{"formula": "Lu2MoO6", "sg": "I-42m", "xc": "r²SCAN", "elastic constant C33 [GPa]": 228.6, "elastic constant C44 [GPa]": 24.48, "Poisson's ratio (Hill average)": 0.374, "longitudinal speed of sound in a polycrystal [km/s]": 5.131, "transverse speed of sound in a polycrystal [km/s]": 2.298, "elastic Debye temperature [K]": 323.6}
{"formula": "NiCoVSi3", "sg": "R3m", "xc": "r²SCAN", "median energy of the optical transitions [eV]": 2.601}
{"formula": "In6AlP5Sb2", "sg": "R3m", "case": "+2.4% biaxial strain in the (0001) plane", "xc": "MS-B86bl", "volume [Å³ per atom]": 28.9}
{"formula": "WMo2NbSe8", "sg": "P3m1", "xc": "rVV10", "lowest optical phonon at the zone centre (negative if imaginary) [cm⁻¹]": 14.78}
{"formula": "Mn2GeI6", "sg": "P-31m", "xc": "PBEsol+SOC", "largest spin moment on one atom [μB]": 4.332, "largest orbital moment on one atom, in size [μB]": 0.027}
{"formula": "TaTl2CsSe4", "sg": "I-42m", "xc": "r²SCAN", "hole mass (harmonic mean over directions) [m_e]": 0.689, "shear modulus (Hill average) [GPa]": 6.33, "Young's modulus (Hill average) [GPa]": 17.03, "elastic constant C11 [GPa]": 49.29, "elastic constant C12 [GPa]": 8.18}
{"formula": "Ga2BaP2O7", "sg": "R32", "xc": "r²SCAN", "remark": "doubtful: the cell's symmetry or starting geometry may have kept it from a lower structure", "volume [Å³ per atom]": 17.0}
{"formula": "MnScCsI6", "sg": "P312", "case": "-1.5% biaxial strain parallel to (0001)", "xc": "HSE", "largest spin moment on one atom [μB]": 4.510}